- the reaction Mo(CH2CHCH2)Cp(CO)2* + O* → Mo(CH2CHCH2)Cp(CO)* + CO2* on Mo(111): RPBE//rev-vdW-DF2 (remark: this method puts whole depositions too far uphill; an adsorbate's ring lies on the surface, and has nearly left its metal) reaction energy (each species adsorbed separately) -0.13 eV
- surface reaction MoCl4* + Si* → MoCl3* + SiCl* on tetragonal MoSi2(110) with a mixed Mo/Si surface termination: optB88-vdW//rev-vdW-DF2 (remark: this method puts whole depositions too far uphill) reaction energy (each species adsorbed separately) 0.79 eV